First-principles data

* CsBaF₃ (R3c, no. 161): PBE0+SOC theoretical smallest direct gap 8.246 eV, shear modulus (Hill average) 11.66 GPa, Young's modulus (Hill average) 30.99 GPa, elastic constant C11 53.56 GPa, elastic constant C12 29.02 GPa, elastic constant C13 22.58 GPa
* Te₂Se (R3m, no. 160), biaxially strained by -3% in the (0001) plane: MACE-MPA-0+D3(BJ) (machine-learned potential) volume 28.5 Å³/atom
* RbCaAuS₂ (Cmme, no. 67): PBEsol mean electron mass 0.58 m_e
* ordered YSb₀.₂P₀.₈ (Immm, no. 71), shear strain of +2.25% between the [010] and [001] directions: HSE06 theoretical band gap 0.00 eV
* MgCd3S3Se (P3m1), at 2 GPa: SCAN volume 24.6 Å³/atom
* Nb₃HfCN₃ (I4mm, no. 107): PBEsol+DMFT largest lasting moment of a d shell in the paramagnet 0.114 μB, largest instantaneous moment of a d shell 1.621 μB, mass enhancement of the quasiparticles 1.107
* Cs2Rb3LiF6 (C2): r2SCAN+D4 mean electron mass 0.57 m_e
* Mg6Se4TeS (Cm): HSE06 mean electron mass 0.22 m_e